Relaxed structures from a DFT study of interstitial Na at the inversion domain boundary of the type IDB* on (10-10) in InN (P63mc)

They can include metastable forms and reference structures, such as a clean host or a free molecule. Learned potentials proposed many of the starting structures, and made any amorphous part.

A guest at one site (In144N144Na, charge +1), relaxed in r2SCAN:
289
Lattice="10.6427 0 0 0 11.4441 0 0 0 36.9844" pbc="T T T"
In 0 0.013 0.964
In 3.548 0.013 0.964
In 7.095 0.013 0.964
N 0 3.566 0.965
N 3.548 3.566 0.965
N 7.095 3.566 0.966
In 0 5.736 0.964
In 3.547 5.736 0.964
In 7.095 5.736 0.964
N 0 9.288 0.965
N 3.548 9.288 0.965
N 7.095 9.288 0.965
N 1.774 0.704 1.985
N 5.321 0.704 1.986
N 8.869 0.704 1.986
In 1.774 2.873 1.982
In 5.321 2.873 1.983
In 8.869 2.873 1.983
N 1.774 6.426 1.986
N 5.321 6.426 1.986
N 8.869 6.426 1.986
In 1.774 8.595 1.983
In 5.321 8.595 1.983
In 8.869 8.595 1.983
In 1.774 0.011 4.03
In 5.321 0.011 4.031
In 8.869 0.011 4.031
N 1.774 3.564 4.032
N 5.321 3.563 4.034
N 8.869 3.563 4.034
In 1.774 5.734 4.032
In 5.321 5.734 4.032
In 8.869 5.734 4.032
N 1.774 9.285 4.034
N 5.321 9.285 4.034
N 8.869 9.285 4.034
In 0.001 2.866 5.041
In 3.547 2.866 5.041
In 7.095 2.865 5.042
In 0 8.587 5.043
In 3.548 8.587 5.043
In 7.095 8.587 5.043
N 0 0.699 5.054
N 3.547 0.699 5.054
N 7.095 0.699 5.054
N 0 6.421 5.055
N 3.548 6.421 5.055
N 7.095 6.421 5.055
In 0.001 0.007 7.102
In 3.547 0.007 7.102
In 7.095 0.007 7.103
N 0.002 3.567 7.095
N 3.546 3.567 7.095
N 7.095 3.565 7.098
In 0 5.73 7.104
In 3.547 5.73 7.104
In 7.095 5.729 7.104
N 0.001 9.287 7.098
N 3.547 9.287 7.098
N 7.095 9.287 7.098
N 1.774 0.681 8.099
N 5.321 0.68 8.096
N 8.87 0.68 8.096
In 1.774 2.887 8.087
In 5.319 2.886 8.082
In 8.872 2.886 8.082
N 1.774 6.404 8.1
N 5.322 6.404 8.099
N 8.869 6.404 8.099
In 1.774 8.611 8.089
In 5.321 8.61 8.088
In 8.869 8.61 8.089
In 5.32 0.659 10.248
In 8.872 0.659 10.248
N 5.314 2.866 10.249
N 8.877 2.866 10.249
In 1.774 0.66 10.252
N 1.774 2.866 10.255
In 1.774 6.385 10.252
In 5.323 6.383 10.251
In 8.868 6.383 10.251
N 1.774 8.591 10.258
N 5.32 8.589 10.257
N 8.871 8.589 10.257
In 0.004 3.544 11.235
In 3.544 3.544 11.235
In 7.096 3.546 11.206
In 0 9.269 11.237
In 3.548 9.269 11.237
In 7.096 9.263 11.235
N 7.096 11.426 11.249
N -0.001 5.708 11.258
N 3.549 5.708 11.258
N 7.096 5.71 11.263
N 0.001 11.434 11.263
N 3.547 11.434 11.263
In -0.001 0.698 13.3
In 3.55 0.698 13.3
In 7.096 0.685 13.285
N 0.007 2.866 13.309
N 3.542 2.866 13.309
N 7.096 2.852 13.261
In 3.554 6.421 13.29
In 7.096 6.416 13.305
In 10.637 6.421 13.29
N 0.005 8.586 13.305
N 3.544 8.586 13.305
N 7.096 8.578 13.302
N 1.774 0.023 14.336
In 1.774 3.56 14.331
In 5.339 3.557 14.267
In 8.852 3.557 14.267
N 1.774 5.731 14.307
N 5.32 5.725 14.336
N 8.872 5.725 14.336
In 1.774 9.299 14.308
In 5.322 9.262 14.314
In 8.869 9.262 14.314
N 5.325 11.431 14.311
N 8.867 11.431 14.311
N 5.412 2.813 16.304
N 8.779 2.813 16.304
In 1.774 6.484 16.305
In 5.348 0.642 16.354
In 8.843 0.642 16.354
In 1.774 0.721 16.376
N 1.774 2.914 16.421
In 5.309 6.423 16.381
In 8.882 6.423 16.381
N 1.774 8.631 16.377
N 5.314 8.593 16.382
N 8.878 8.593 16.382
In 3.704 3.458 17.305
In 10.487 3.458 17.305
N 3.553 0.042 17.406
N 10.639 0.042 17.406
In 7.096 3.574 17.406
N 0.015 5.703 17.419
N 3.534 5.703 17.419
N 7.096 5.74 17.408
In 3.551 9.31 17.404
In 7.096 9.258 17.411
In 10.64 9.31 17.404
N 7.096 11.425 17.42
Na 1.774 4.67 18.443
N 0.041 2.921 19.434
N 3.508 2.921 19.434
N 7.096 2.884 19.45
In 0.001 0.726 19.46
In 3.547 0.726 19.46
In 7.096 0.709 19.456
In 7.096 6.43 19.464
In 3.61 6.489 19.5
In 10.582 6.489 19.5
N 3.551 8.636 19.46
N 7.096 8.599 19.465
N 10.64 8.636 19.46
N 1.774 0.048 20.497
N 5.319 0.036 20.482
N 8.872 0.036 20.482
In 5.311 3.567 20.482
In 8.881 3.567 20.482
N 1.774 5.704 20.472
N 5.339 5.737 20.501
N 8.852 5.737 20.502
In 1.774 9.315 20.494
In 5.332 9.312 20.496
In 8.859 9.312 20.496
In 1.774 3.46 20.687
In 5.321 0.7 22.546
In 8.87 0.7 22.546
N 5.315 2.873 22.526
N 8.876 2.873 22.526
In 1.774 6.421 22.534
N 1.774 8.595 22.528
N 5.325 8.593 22.53
N 8.866 8.593 22.53
In 1.774 0.646 22.588
In 5.33 6.423 22.559
In 8.862 6.423 22.559
N 1.774 2.818 22.669
N 7.096 0.01 23.556
In 3.577 3.567 23.608
In 7.096 3.558 23.555
In 10.615 3.567 23.608
N 0.003 5.731 23.558
N 3.546 5.731 23.558
N 7.096 5.724 23.569
In 3.554 9.269 23.566
In 7.096 9.287 23.564
In 10.637 9.269 23.566
N 3.563 11.435 23.572
N 10.628 11.435 23.572
In 3.553 0.68 25.636
In 7.095 0.685 25.625
In 10.638 0.68 25.636
N 3.556 2.845 25.63
N 10.635 2.845 25.63
N 7.095 2.851 25.597
In 0.002 6.407 25.632
In 3.546 6.407 25.632
In 7.095 6.408 25.634
N 0 8.57 25.606
N 3.548 8.57 25.606
N 7.095 8.572 25.6
N 1.774 0.007 26.609
N 5.327 0.006 26.612
N 8.864 0.006 26.612
In 1.774 3.519 26.623
In 5.332 3.522 26.626
In 8.859 3.522 26.626
N 1.774 5.725 26.61
N 5.321 5.729 26.611
N 8.87 5.729 26.611
In 1.774 9.245 26.613
In 5.323 9.244 26.613
In 8.868 9.244 26.613
In 1.774 0.028 28.778
In 5.323 0.027 28.779
In 8.867 0.027 28.779
N 1.774 3.545 28.773
N 5.324 3.547 28.775
N 8.866 3.547 28.775
In 1.774 5.751 28.779
In 5.321 5.753 28.78
In 8.869 5.753 28.78
N 1.774 9.266 28.765
N 5.322 9.265 28.766
N 8.869 9.265 28.766
N -0.001 0.706 29.768
N 3.548 0.706 29.768
N 7.095 0.706 29.771
In 3.549 2.87 29.765
In 7.095 2.87 29.771
In 10.642 2.87 29.765
N 0.001 6.429 29.769
N 3.547 6.429 29.769
N 7.095 6.43 29.77
In 0 8.593 29.762
In 3.547 8.593 29.762
In 7.095 8.593 29.763
In 0 0.006 31.823
In 3.548 0.006 31.823
In 7.095 0.005 31.825
N 0 3.561 31.813
N 3.548 3.561 31.813
N 7.095 3.562 31.817
In 0 5.728 31.824
In 3.547 5.728 31.824
In 7.095 5.728 31.825
N 0 9.283 31.811
N 3.547 9.283 31.811
N 7.095 9.283 31.812
N 1.774 0.703 32.832
N 5.321 0.703 32.833
N 8.869 0.703 32.833
In 1.774 2.874 32.836
In 5.321 2.873 32.838
In 8.869 2.873 32.838
N 1.774 6.425 32.833
N 5.321 6.425 32.833
N 8.869 6.425 32.833
In 1.774 8.596 32.835
In 5.321 8.596 32.835
In 8.869 8.596 32.835
In 1.774 0.013 34.883
In 5.321 0.012 34.884
In 8.869 0.012 34.884
N 1.774 3.565 34.881
N 5.321 3.566 34.882
N 8.869 3.566 34.882
In 1.774 5.735 34.884
In 5.321 5.735 34.884
In 8.869 5.735 34.884
N 1.774 9.287 34.88
N 5.321 9.287 34.881
N 8.869 9.287 34.881
N 0 0.705 35.901
N 3.547 0.705 35.901
N 7.095 0.705 35.902
In 0 2.875 35.903
In 3.547 2.875 35.903
In 7.095 2.875 35.903
N 0 6.427 35.902
N 3.547 6.427 35.902
N 7.095 6.427 35.902
In 0 8.597 35.902
In 3.547 8.597 35.902
In 7.095 8.597 35.902

A guest at one site (In144N144Na, charge +1), relaxed in r2SCAN:
289
Lattice="10.6427 0 0 0 11.4441 0 0 0 36.9844" pbc="T T T"
In 0 0.009 0.957
In 3.548 0.009 0.958
In 7.095 0.009 0.958
N 0 3.562 0.96
N 3.548 3.561 0.962
N 7.095 3.561 0.962
In 0 5.731 0.959
In 3.548 5.731 0.959
In 7.095 5.731 0.959
N 0 9.283 0.962
N 3.548 9.283 0.962
N 7.095 9.283 0.962
N 1.773 0.7 1.982
N 5.322 0.699 1.983
N 8.87 0.7 1.982
In 1.773 2.869 1.975
In 5.322 2.869 1.977
In 8.87 2.869 1.975
N 1.774 6.422 1.984
N 5.322 6.422 1.983
N 8.869 6.422 1.984
In 1.774 8.591 1.978
In 5.322 8.591 1.978
In 8.869 8.591 1.978
In 1.773 0.008 4.025
In 5.321 0.008 4.026
In 8.87 0.008 4.025
N 1.772 3.561 4.028
N 5.321 3.559 4.031
N 8.871 3.561 4.028
In 1.774 5.731 4.027
In 5.321 5.729 4.026
In 8.869 5.731 4.027
N 1.774 9.282 4.031
N 5.321 9.282 4.031
N 8.869 9.282 4.031
In 0 2.863 5.037
In 3.544 2.862 5.032
In 7.099 2.862 5.032
In 0 8.586 5.038
In 3.548 8.584 5.037
In 7.095 8.584 5.037
N 0 0.697 5.054
N 3.546 0.696 5.05
N 7.097 0.696 5.05
N 0 6.419 5.053
N 3.549 6.418 5.052
N 7.094 6.418 5.052
In 0 0.009 7.102
In 3.543 0.003 7.095
In 7.1 0.003 7.095
N 0 3.566 7.093
N 3.541 3.565 7.088
N 7.102 3.565 7.088
In 0 5.73 7.1
In 3.55 5.729 7.099
In 7.093 5.729 7.099
N 0 9.289 7.095
N 3.548 9.284 7.095
N 7.095 9.284 7.095
N 1.774 0.683 8.101
N 5.321 0.674 8.083
N 8.869 0.683 8.101
In 1.771 2.888 8.084
In 5.321 2.877 8.052
In 8.872 2.888 8.084
N 1.776 6.405 8.095
N 5.321 6.4 8.105
N 8.867 6.405 8.095
In 1.773 8.611 8.084
In 5.321 8.607 8.085
In 8.87 8.611 8.084
In 5.321 0.656 10.231
N 5.321 2.864 10.213
In 1.78 6.388 10.242
In 8.863 6.388 10.242
In 1.775 0.667 10.252
In 8.868 0.667 10.252
N 1.767 2.875 10.259
N 8.876 2.875 10.259
In 5.321 6.39 10.259
N 1.769 8.594 10.255
N 5.321 8.589 10.256
N 8.874 8.594 10.255
In 3.564 3.554 11.187
In 7.079 3.554 11.187
N 0 5.72 11.243
In 0 9.295 11.228
In 3.547 9.26 11.235
In 7.096 9.26 11.235
N 3.552 11.423 11.245
N 7.091 11.423 11.245
N 0 0.013 11.271
In 0 3.556 11.253
N 3.545 5.716 11.273
N 7.097 5.716 11.273
N 3.638 2.815 13.232
N 7.005 2.815 13.232
In 0 6.49 13.239
In 3.575 0.647 13.288
In 7.069 0.647 13.288
In 0 0.725 13.31
In 3.535 6.429 13.317
In 7.108 6.429 13.317
N 0 8.633 13.305
N 3.539 8.596 13.311
N 7.104 8.595 13.311
N 0 2.915 13.35
In 1.93 3.46 14.231
In 8.713 3.46 14.231
N 1.779 0.044 14.334
N 8.864 0.044 14.334
In 5.322 3.574 14.331
N 1.759 5.705 14.348
N 5.322 5.742 14.337
N 8.884 5.705 14.348
In 1.777 9.311 14.33
In 5.322 9.259 14.337
In 8.866 9.311 14.33
N 5.322 11.427 14.348
Na 0 4.67 15.372
In 1.773 0.731 16.389
In 5.322 0.714 16.384
In 8.87 0.731 16.389
N 1.733 2.925 16.362
N 5.322 2.888 16.377
N 8.91 2.925 16.362
In 5.322 6.434 16.393
In 1.835 6.494 16.429
In 8.809 6.494 16.429
N 1.777 8.64 16.388
N 5.322 8.602 16.394
N 8.866 8.64 16.388
N 3.545 0.04 17.41
N 7.098 0.04 17.41
N 0 0.052 17.425
In 3.537 3.571 17.41
In 7.106 3.571 17.41
N 0 5.707 17.4
N 3.565 5.741 17.429
N 7.078 5.741 17.429
In 0 9.319 17.423
In 3.558 9.315 17.425
In 7.085 9.315 17.425
In 0 3.463 17.616
In 0 0.651 19.514
In 3.547 0.706 19.473
In 7.096 0.706 19.473
N 3.541 2.879 19.454
N 7.102 2.879 19.454
In 0 6.428 19.461
In 3.555 6.429 19.485
In 7.088 6.429 19.485
N 0 8.6 19.456
N 3.551 8.598 19.458
N 7.092 8.598 19.458
N 0 2.823 19.598
N 5.322 0.015 20.485
In 1.803 3.568 20.542
In 5.322 3.559 20.49
In 8.84 3.568 20.542
N 1.772 5.735 20.486
N 5.322 5.728 20.497
N 8.872 5.735 20.486
In 1.78 9.271 20.5
In 5.322 9.289 20.498
In 8.863 9.271 20.5
N 1.789 11.44 20.501
N 8.854 11.44 20.501
In 5.322 0.693 22.548
N 5.322 2.864 22.532
N 1.775 8.583 22.539
N 5.322 8.586 22.534
N 8.869 8.583 22.539
In 1.779 0.688 22.559
In 8.865 0.688 22.559
N 1.782 2.859 22.564
N 8.861 2.859 22.564
In 1.772 6.415 22.553
In 5.322 6.415 22.554
In 8.871 6.415 22.553
N 0 0 23.562
N 3.553 -0.001 23.564
N 7.091 -0.001 23.564
In 0 3.554 23.573
In 3.557 3.557 23.576
In 7.086 3.557 23.576
N 0 5.72 23.561
N 3.547 5.724 23.562
N 7.096 5.724 23.562
In 0 9.278 23.563
In 3.55 9.277 23.563
In 7.094 9.277 23.563
In 0 0.683 25.627
In 3.55 0.683 25.628
In 7.094 0.683 25.628
N 0 2.847 25.611
N 3.551 2.847 25.612
N 7.092 2.847 25.612
In 0 6.406 25.626
In 3.548 6.407 25.627
In 7.096 6.407 25.627
N 0 8.57 25.602
N 3.548 8.57 25.603
N 7.095 8.57 25.603
N 1.775 0.006 26.607
N 5.322 0.005 26.61
N 8.869 0.006 26.607
In 1.775 3.522 26.612
In 5.322 3.522 26.619
In 8.868 3.522 26.612
N 1.774 5.728 26.608
N 5.322 5.729 26.609
N 8.869 5.728 26.608
In 1.774 9.244 26.609
In 5.322 9.244 26.61
In 8.869 9.244 26.609
In 1.774 0.027 28.773
In 5.322 0.026 28.775
In 8.869 0.027 28.773
N 1.774 3.544 28.766
N 5.322 3.546 28.771
N 8.869 3.544 28.766
In 1.774 5.75 28.773
In 8.869 5.75 28.773
In 5.322 5.752 28.775
N 1.774 9.265 28.763
N 5.322 9.264 28.765
N 8.869 9.265 28.763
N 0 0.705 29.766
N 3.548 0.705 29.767
N 7.096 0.705 29.767
In 0 2.868 29.757
In 3.547 2.869 29.759
In 7.096 2.869 29.759
N 0 6.427 29.766
N 3.547 6.427 29.767
N 7.096 6.427 29.767
In 0 8.591 29.756
In 3.547 8.591 29.757
In 7.096 8.591 29.757
In 0 0.003 31.817
In 3.548 0.003 31.818
In 7.096 0.003 31.818
N 0 3.558 31.809
N 3.548 3.558 31.81
N 7.096 3.558 31.81
In 0 5.725 31.818
In 3.548 5.725 31.818
In 7.096 5.725 31.818
N 0 9.28 31.808
N 3.548 9.28 31.809
N 7.096 9.28 31.809
N 1.774 0.7 32.83
N 5.322 0.7 32.83
N 8.869 0.7 32.83
In 1.774 2.87 32.83
In 5.322 2.87 32.83
In 8.869 2.87 32.83
N 1.774 6.422 32.83
N 5.322 6.422 32.83
N 8.869 6.422 32.83
In 1.774 8.592 32.829
In 5.322 8.592 32.829
In 8.869 8.592 32.829
In 1.774 0.008 34.877
In 5.322 0.008 34.878
In 8.869 0.008 34.877
N 1.774 3.561 34.878
N 5.322 3.561 34.878
N 8.869 3.561 34.878
In 1.774 5.731 34.878
In 5.322 5.731 34.878
In 8.869 5.731 34.878
N 1.774 9.283 34.877
N 5.322 9.283 34.878
N 8.869 9.283 34.877
N 0 0.7 35.898
N 3.548 0.7 35.899
N 7.095 0.7 35.899
In 0 2.87 35.896
In 3.548 2.87 35.897
In 7.095 2.87 35.897
N 0 6.423 35.899
N 3.548 6.423 35.899
N 7.095 6.423 35.899
In 0 8.592 35.896
In 3.548 8.592 35.897
In 7.095 8.592 35.897

A guest at one site (In144N144Na, charge +1), relaxed in r2SCAN:
289
Lattice="10.6427 0 0 0 11.4441 0 0 0 36.9844" pbc="T T T"
In 0.002 0.011 0.95
In 3.548 0.011 0.95
In 7.096 0.011 0.951
N 0.003 3.564 0.956
N 3.547 3.564 0.956
N 7.096 3.563 0.958
In 0.001 5.734 0.954
In 3.548 5.734 0.954
In 7.096 5.733 0.952
N 0.001 9.285 0.958
N 3.548 9.285 0.958
N 7.096 9.285 0.957
N 1.775 0.702 1.978
N 5.321 0.701 1.976
N 8.871 0.701 1.976
In 1.775 2.872 1.97
In 5.319 2.871 1.966
In 8.873 2.871 1.966
N 1.775 6.424 1.982
N 5.323 6.424 1.981
N 8.869 6.424 1.981
In 1.775 8.593 1.972
In 5.323 8.593 1.97
In 8.869 8.593 1.97
In 1.774 0.01 4.017
In 5.318 0.009 4.016
In 8.873 0.009 4.016
N 1.774 3.566 4.026
N 5.315 3.562 4.021
N 8.876 3.562 4.021
In 1.774 5.736 4.024
In 5.323 5.732 4.022
In 8.867 5.732 4.022
N 1.774 9.284 4.029
N 5.323 9.283 4.027
N 8.868 9.283 4.027
N 0.002 0.702 5.047
N 3.546 0.702 5.047
N 7.095 0.698 5.037
In 0.004 2.868 5.031
In 3.544 2.868 5.031
In 7.095 2.865 5.008
In 3.55 8.586 5.031
In 7.095 8.58 5.031
In 10.641 8.586 5.031
N 3.551 6.42 5.052
N 7.095 6.415 5.058
N 10.64 6.42 5.052
In 0.007 0.012 7.091
In 3.54 0.013 7.091
N -0.001 3.567 7.098
N 3.548 3.567 7.098
N 7.095 3.573 7.059
In 3.557 5.734 7.097
In 7.095 5.738 7.111
In 10.633 5.734 7.097
N 3.554 9.295 7.087
N 7.095 9.272 7.093
N 10.635 9.295 7.087
In 7.095 11.43 7.071
In 5.339 2.861 8.033
In 8.851 2.861 8.033
N 1.774 0.697 8.108
N 5.326 0.662 8.078
N 8.863 0.661 8.078
In 1.773 2.902 8.095
N 1.773 6.431 8.068
N 5.319 6.405 8.118
N 8.871 6.405 8.118
In 1.773 8.642 8.064
In 5.319 8.612 8.09
In 8.871 8.612 8.09
In 5.346 0.613 10.226
In 8.842 0.613 10.226
N 5.413 2.821 10.195
N 8.775 2.821 10.195
In 1.773 6.451 10.197
N 1.773 8.637 10.242
In 1.773 0.688 10.261
N 1.773 2.924 10.288
In 5.308 6.406 10.274
In 8.881 6.406 10.274
N 5.312 8.611 10.263
N 8.877 8.611 10.263
In 3.694 3.46 11.143
In 10.495 3.46 11.143
In 0.002 9.305 11.249
In 3.544 9.305 11.249
N 3.553 0.032 11.265
N 10.636 0.032 11.265
In 7.094 3.575 11.261
N 0.015 5.692 11.284
N 3.53 5.692 11.284
N 7.094 5.736 11.276
In 7.094 9.257 11.262
N 7.094 11.418 11.276
Na 1.773 4.648 12.318
In -0.001 0.734 13.319
In 3.547 0.734 13.319
In 7.094 0.717 13.314
N 0.044 2.925 13.288
N 3.502 2.925 13.288
N 7.094 2.888 13.311
In 7.094 6.438 13.333
N 3.547 8.638 13.315
N 7.094 8.603 13.324
N 10.641 8.638 13.315
In 3.602 6.494 13.368
In 10.586 6.494 13.368
N 5.318 0.039 14.336
N 8.87 0.039 14.336
In 5.306 3.568 14.336
In 8.882 3.568 14.336
N 1.773 5.702 14.335
In 1.773 9.319 14.35
In 5.329 9.314 14.35
In 8.86 9.314 14.35
N 1.773 0.052 14.352
N 5.335 5.739 14.359
N 8.853 5.739 14.359
In 1.773 3.453 14.553
In 1.773 0.648 16.444
In 5.32 0.706 16.4
In 8.869 0.706 16.4
N 5.313 2.878 16.382
N 8.876 2.878 16.382
In 1.773 6.428 16.394
In 5.328 6.429 16.415
In 8.861 6.429 16.415
N 1.773 8.601 16.385
N 5.324 8.598 16.385
N 8.865 8.598 16.385
N 1.773 2.819 16.535
N 7.094 0.015 17.412
In 7.094 3.558 17.417
N 0.001 5.734 17.416
N 3.545 5.734 17.416
N 7.094 5.727 17.425
In 3.554 9.27 17.429
In 7.094 9.288 17.425
In 10.635 9.27 17.429
N 3.563 11.439 17.429
N 10.626 11.439 17.429
In 3.577 3.567 17.474
In 10.612 3.567 17.474
In 3.552 0.689 19.485
In 7.095 0.694 19.474
In 10.638 0.689 19.485
N 3.556 2.859 19.495
N 7.095 2.865 19.459
N 10.634 2.859 19.495
In 0.001 6.416 19.481
In 3.546 6.416 19.481
In 7.095 6.417 19.481
N -0.001 8.584 19.468
N 3.548 8.584 19.468
N 7.095 8.587 19.461
N 1.774 0 20.49
N 5.326 0 20.493
N 8.863 0 20.493
In 1.774 3.551 20.509
In 5.332 3.554 20.511
In 8.858 3.554 20.511
N 1.774 5.72 20.491
N 5.321 5.724 20.491
N 8.869 5.724 20.491
In 1.774 9.275 20.497
In 5.323 9.275 20.497
In 8.867 9.275 20.497
In 1.774 0.686 22.549
N 1.774 2.856 22.546
N 5.326 2.857 22.547
N 8.866 2.857 22.547
In 1.774 6.409 22.549
In 5.322 6.41 22.549
In 8.869 6.41 22.549
N 1.774 8.58 22.537
N 5.322 8.58 22.537
N 8.869 8.58 22.537
In 5.324 0.686 22.55
In 8.867 0.686 22.55
In -0.001 3.553 23.563
In 3.549 3.553 23.563
In 7.096 3.554 23.57
N 0 5.719 23.56
N 3.548 5.719 23.56
N 7.095 5.72 23.561
In 0 9.275 23.559
In 3.548 9.275 23.559
In 7.096 9.274 23.56
N 0 11.441 23.559
N 3.548 11.441 23.559
N 7.095 11.44 23.563
In 0.001 0.683 25.621
In 3.549 0.683 25.621
In 7.096 0.683 25.623
N 0.001 2.847 25.605
N 3.549 2.847 25.605
N 7.096 2.846 25.61
In 0.001 6.405 25.621
In 3.548 6.405 25.621
In 7.096 6.406 25.623
N 0.001 8.569 25.601
N 3.549 8.569 25.601
N 7.096 8.569 25.603
N 1.775 0.007 26.604
N 5.322 0.006 26.605
N 8.87 0.006 26.605
In 1.775 3.522 26.606
In 5.321 3.523 26.608
In 8.871 3.523 26.608
N 1.775 5.729 26.605
N 5.322 5.729 26.605
N 8.87 5.729 26.605
In 1.775 9.245 26.604
In 5.322 9.245 26.604
In 8.87 9.245 26.604
In 1.775 0.029 28.766
In 5.323 0.029 28.767
In 8.871 0.029 28.767
N 1.775 3.545 28.762
N 5.323 3.546 28.764
N 8.871 3.546 28.764
In 1.775 5.751 28.767
In 5.323 5.752 28.768
In 8.87 5.752 28.768
N 1.775 9.267 28.761
N 5.323 9.267 28.761
N 8.87 9.267 28.761
N 0.002 0.706 29.762
N 3.549 0.706 29.762
N 7.097 0.706 29.762
In 0.002 2.87 29.752
In 3.549 2.87 29.752
In 7.097 2.87 29.752
N 0.002 6.429 29.763
N 3.549 6.429 29.763
N 7.097 6.429 29.764
In 0.002 8.592 29.751
In 3.549 8.592 29.751
In 7.097 8.592 29.751
In 0.001 0.004 31.811
In 3.549 0.004 31.811
In 7.097 0.004 31.811
N 0.001 3.56 31.806
N 3.549 3.56 31.806
N 7.097 3.56 31.806
In 0.002 5.726 31.812
In 3.549 5.726 31.812
In 7.097 5.726 31.812
N 0.002 9.282 31.805
N 3.549 9.282 31.805
N 7.097 9.282 31.806
N 1.775 0.701 32.825
N 5.323 0.701 32.825
N 8.87 0.701 32.825
In 1.775 2.872 32.822
In 5.323 2.872 32.823
In 8.87 2.872 32.823
N 1.775 6.424 32.827
N 5.323 6.423 32.826
N 8.871 6.423 32.826
In 1.775 8.594 32.823
In 5.323 8.594 32.823
In 8.871 8.594 32.823
In 1.775 0.01 34.87
In 5.323 0.01 34.87
In 8.87 0.01 34.87
N 1.775 3.563 34.872
N 5.323 3.563 34.874
N 8.87 3.563 34.874
In 1.775 5.733 34.872
In 5.322 5.732 34.872
In 8.87 5.732 34.872
N 1.775 9.285 34.874
N 5.322 9.285 34.874
N 8.87 9.285 34.874
N 0.002 0.703 35.893
N 3.549 0.703 35.893
N 7.096 0.702 35.894
In 0.002 2.872 35.888
In 3.548 2.872 35.888
In 7.096 2.872 35.889
N 0.001 6.424 35.896
N 3.549 6.424 35.896
N 7.096 6.424 35.895
In 0.001 8.594 35.89
In 3.549 8.594 35.89
In 7.096 8.594 35.89
